DFT results

compound	symmetry	functional	energy relative to the Cmmm order with 33% unlike pairs [meV/atom]
Cs3RbCl4	P4/mmm	PBE	0.392